{"formula": "orthorhombic HgF2", "sg": "No. 62", "case": "+3% uniaxial deformation along [100], cell otherwise fixed", "xc": "HSE06", "computed minimum direct band gap [eV]": 2.715, "strain-induced change in total energy [meV atom⁻¹]": 4.228, "uniaxial tensile stress (negative in compression) [GPa]": 3.255}